Computed values

ruthenium [P63/mmc, no. 194], substitutional-interstitial Si-O pair (Si on the Ru site), 96-site supercell, 1.67 Å apart, sharing no host neighbours, O beside 3 Ru by PBEsol on rescaled r2SCAN geometries (remark: not checked against measurements) -> pair binding energy (positive when binding is favorable) 1.329 eV
molybdenum [Im-3m, no. 229], B_i-O_i defect pair, 108-site supercell, 2.84 Å apart, sharing 2 host neighbours, B beside 6 Mo, O beside 4 Mo by PBEsol on rescaled r2SCAN geometries (remark: not checked against measurements; the interaction reaches far, so further shells and periodic images may matter) -> pair binding energy (positive when binding is favorable) 0.370 eV